Calculated properties

Be2PtRh in Fm-3m by DFT (r2SCAN) => density 12.09 g/cm³, energy above competing phases -35 meV/atom, cohesive energy 5.48 eV/atom, states at Fermi level 0.20 per eV per atom
PbGe2O5 in C2/c by DFT (r2SCAN) => density-of-states mass of the electrons 1.35 mₑ, electron mass in the lightest direction 0.70 mₑ, electron mass in the heaviest direction 2.55 mₑ, electrons' distance to the next band at their edge 1.32 eV, density-of-states mass of the holes 1.66 mₑ, hole mass in the lightest direction 0.87 mₑ
CoReP in Pnma by BEEF-vdW => density 12.80 g/cm³, states at Fermi level 0.96 per eV per atom
Ti3LiP4 in R-3m by phonons alone in PBEsol, at 300 K => mean free path of electrons at 300 K 3.5 nm
Ta3Ba4LiO12 in R3m, window: 120 400 by DFT (PBEsol) => strongest Raman line between 120 and 400 cm⁻¹ 259 cm⁻¹, scattering efficiency of the strongest Raman line between 120 and 400 cm⁻¹ 156.5 10⁻⁹ per cm and steradian, scattering efficiency of all the Raman lines between 120 and 400 cm⁻¹, longitudinal ones aside 398.3 10⁻⁹ per cm and steradian, share of the strongest Raman line between 120 and 400 cm⁻¹ in the spectrum's area 7 %, highest vibration at Γ, without the longitudinal shift 813 cm⁻¹
rutile-type RuO2 by DFT (PBEsol) => net magnetic moment 0.0 μB/atom
BaSi2O5 in Pnma by DFT (r2SCAN) => computed least direct gap 5.67 eV
BeY2N2S in R-3m, temperature: 300 by Boltzmann equation in r²SCAN => mean lattice thermal conductivity in r2SCAN at 300 K 24.4 W/(m K), lattice thermal conductivity in its worst direction at 300 K by the Boltzmann equation in r2SCAN 22.03 W/(m K), ratio of the best direction's lattice thermal conductivity to the worst's at 300 K by the Boltzmann equation in r2SCAN 1.16, mean width of the phonons, as a share of their frequency, at 300 K by the Boltzmann equation in r2SCAN 0.8 %, share of the lattice thermal conductivity that is tunnelling between modes at 300 K by the Boltzmann equation in r2SCAN 1 %
Cu3CsO2 in P-3m1 by hybrid DFT (HSE06) => formation energy -0.8 eV/atom
Rb3(CO3)F in R-3c by hybrid DFT (HSE06) => computed least direct gap 5.39 eV
MgSb2I2 in R-3m by r²SCAN+rVV10 => formation energy -0.7 eV/atom
NaTlO in R3m by DFT (r2SCAN) => net magnetic moment 0.0 μB/atom
MgKCl3 in P4/mbm by hybrid DFT (HSE06) => computed band gap 6.0 eV
delta-GaSe in P63mc by r²SCAN+D4 => density 5.00 g/cm³, energy above competing phases -92 meV/atom; vs measured: GaSe (phase not stated): density 5.03 g/cm³ (298 K)
TaHf2Cs2F15 in P4/m by DFT (r2SCAN) => net magnetic moment 0.0 μB/atom
SrNiSn4 in Cmcm by DFT (PBE) => density 6.82 g/cm³, energy above competing phases 27 meV/atom, cohesive energy 3.51 eV/atom, states at Fermi level 0.54 per eV per atom